Computed values

According to PBE+D3(BJ), ScVSe2Te2 [P-6m2, No. 187] has a ΔH<sub>f</sub> of -0.67 eV per atom.

According to LDA, ordered LiTa<sub>0.5</sub>Nb<sub>0.5</sub>O<sub>3</sub> [R3] (remark: doubtful: it includes the strain energy of another functional's geometry) has a ΔH<sub>f</sub> of -2.98 eV per atom.

According to PET-OMat-S (machine-learned potential), ordered Ge<sub>0.5</sub>Si<sub>2.5</sub>N<sub>4</sub> [Pm] has a ΔH<sub>f</sub> of -0.97 eV per atom.

At the PBE level, Mg<sub>9</sub>Er<sub>2</sub>Mn<sub>4</sub>Pb<sub>8</sub> intermetallic [Cm] shows a ΔH<sub>f</sub> of 0.13 eV per atom.

At the PBE level, Ga<sub>3</sub>Al<sub>3</sub>P<sub>5</sub>As [Pmm2] shows a ΔH<sub>f</sub> of -0.50 eV per atom.

At the LDA level, mackinawite (iron(II) sulfide) shows a ΔH<sub>f</sub> of -0.77 eV per atom. Measurements on FeS (phase not stated) find a formation enthalpy of -22.8 kcal/mol (298 K).

According to PBE, NiBe [Pm-3m] has a ΔH<sub>f</sub> of -0.47 eV per atom.

According to PBE, ordered W<sub>0.5</sub>Mo<sub>0.5</sub>Se<sub>0.5</sub>Te<sub>1.5</sub> [P3m1] (remark: doubtful: it includes the strain energy of another functional's geometry) has a ΔH<sub>f</sub> of -0.23 eV per atom.

According to MACE-MPA-0 (machine-learned potential), Al5P2As2Sb [I-4m2] has a ΔH<sub>f</sub> of -0.45 eV per atom.

At the PBEsol level, CuCoNi intermetallic [I4mm] shows a ΔH<sub>f</sub> of 0.06 eV per atom.

According to SevenNet-l3i5 (machine-learned potential), HfPd<sub>4</sub>AuZn<sub>2</sub> intermetallic [R-3m] has a ΔH<sub>f</sub> of -0.56 eV per atom.

According to LDA, BeZn<sub>3</sub>Te<sub>4</sub> (beryllium zinc telluride) [Cc] (remark: doubtful: it includes the strain energy of another functional's geometry) has a ΔH<sub>f</sub> of -0.34 eV per atom.

At the PBE+SOC level, RuMoCN [P3m1] (remark: doubtful: it includes the strain energy of another functional's geometry) shows a ΔH<sub>f</sub> of 0.07 eV per atom.

At the PBE level, CuNi2AuSn2 [P-3m1] shows a ΔH<sub>f</sub> of -0.06 eV per atom.

At the PBEsol level, corundum-type gallium oxide (remark: doubtful: it includes the strain energy of another functional's geometry) shows a ΔH<sub>f</sub> of -1.87 eV per atom. Experimentally, Ga2O3 (C2/m) has a formation enthalpy of -1079 kJ/mol, or -2.237 eV/atom.

At the PBE level, LuAlTa<sub>2</sub>O<sub>8</sub> (lutetium aluminum tantalum oxide) [P2] shows a ΔH<sub>f</sub> of -3.07 eV per atom.

At the MACE-MPA-0 (machine-learned potential) level, Ni<sub>5</sub>CuAl<sub>6</sub> intermetallic [Cmmm] shows a ΔH<sub>f</sub> of -0.59 eV per atom.

According to PET-MAD-S 1.6 (machine-learned potential), In2AlN2Sb [Imm2] has a ΔH<sub>f</sub> of -0.13 eV per atom.

At the PBE level, ordered Ge<sub>1.5</sub>Si<sub>1.5</sub>N<sub>4</sub> [P-6] (remark: doubtful: it includes the strain energy of another functional's geometry) shows a ΔH<sub>f</sub> of -0.48 eV per atom.

According to PBE, GaP (gallium phosphide) [R-3m] has a ΔH<sub>f</sub> of -0.29 eV per atom. As measured, GaP (F-43m) has a formation enthalpy of -101 kJ/mol.

According to optB88-vdW, TiMnPb<sub>2</sub>Si<sub>2</sub> (titanium manganese lead silicide) [C2/m] (remark: doubtful: it includes the strain energy of another functional's geometry) has a ΔH<sub>f</sub> of 0.29 eV per atom.

According to rVV10, orthorhombic tin selenide [Pnma] has a ΔH<sub>f</sub> of -0.47 eV per atom. Experimentally, SnSe (Pnma) has a formation enthalpy of -21.7 kcal/mol, or -0.471 eV/atom (298 K, hot-zone calorimetry).

At the SevenNet-l3i5 (machine-learned potential) level, PdN2 [I41/amd] shows a ΔH<sub>f</sub> of 1.82 eV per atom.

According to r2SCAN+rVV10, ordered Mg<sub>0.5</sub>Cd<sub>0.5</sub>SnO<sub>2</sub> [Pm] (remark: doubtful: it includes the strain energy of another functional's geometry) has a ΔH<sub>f</sub> of -1.66 eV per atom.